Simulation summary

Ba2ZnWS6 (Fm-3m, no. 225) by DFT (PBEsol) → formation energy -1.10 eV/atom
ordered CuAlTe0.5Se0.5S (P1, no. 1) by DFT (r2SCAN) → formation energy -0.76 eV/atom
Mg3GeN (Pm-3m, no. 221) by PET-MAD-S 1.6 (machine-learned potential) → formation energy -0.56 eV/atom
SrBaPCl (P3m1, no. 156) by RPA@r2SCAN → formation energy -1.83 eV/atom
AgInGeSe4 (I-4) by vdW-DF-cx (remark: doubtful: it includes the strain energy of another functional's geometry) → formation energy -0.29 eV/atom
TiNb5N6 (P-62m, no. 189) by DFT (PBEsol) → formation energy -1.41 eV/atom
Fr5CuO2Po (P4/mmm, no. 123) by r2SCAN+D3(BJ)-ATM → formation energy -1.10 eV/atom
KSe8 (I4/mmm, no. 139) by r2SCAN+D4 → formation energy -0.10 eV/atom
ordered W0.5Mo0.5Te1.25Se0.75 (Pm, no. 6) by DFT (PBEsol) (remark: doubtful: it includes the strain energy of another functional's geometry) → formation energy -0.31 eV/atom
SnCdSe2 (P-4m2) by vdW-DF-C09 → formation energy -0.33 eV/atom
Ga2AlP3 (Cmc21, no. 36) by PET-OMAD-S+D3(BJ) (machine-learned potential) → formation energy -0.41 eV/atom
V2NiCu (P4/mmm, no. 123) by DFT-LDA → formation energy -0.05 eV/atom
Pd2PtTeS4Se (P1, no. 1) by rVV10 → formation energy -0.32 eV/atom
Mg4CuGa (I422) by DFT (r2SCAN) → formation energy -0.11 eV/atom
ordered In0.4Al0.6Sb (I-4m2, no. 119) by WC (remark: doubtful: it includes the strain energy of another functional's geometry) → formation energy -0.10 eV/atom
Cd2InN (P63/mmc, no. 194) by DFT (r2SCAN) → formation energy 0.37 eV/atom